DFT results

We ran vdW-DF-C09 on Rb2CuAuI6 [I4/mmm] and found that its volume is 36.8 Å³/atom.
When Al2GeTe [I-42d, tetragonal] (at 4 GPa) is calculated with PET-OMAD-S (machine-learned potential), the elastic constant C44 is 35.87 GPa, the Poisson's ratio (Hill average) is 0.332, the longitudinal speed of sound in a polycrystal is 4.984 km/s, the transverse speed of sound in a polycrystal is 2.502 km/s and the elastic Debye temperature is 286.3 K.
We ran PBEsol on K2PdF6 [Fm-3m] and found that its shear modulus (Hill average) is 9.93 GPa, its Young's modulus (Hill average) is 25.61 GPa, its elastic constant C11 is 33.74 GPa, its elastic constant C12 is 13.60 GPa and its elastic constant C44 is 9.84 GPa.
When LuCo3CuC [P6/mmm, hexagonal] is calculated with AM05, the density of states within about 0.4 eV of the Fermi level is 1.044 states/eV per atom.